First-principles data

Compound	Space group	Case	Functional	Calculated largest energy gap near the Fermi level [eV]	Calculated electronic gap between occupied and empty levels [eV]
AsGa4NP2	Pmm2	C-on-As substitution (C_As), substituted fraction x = 1/4	OFR2	0.415	0.000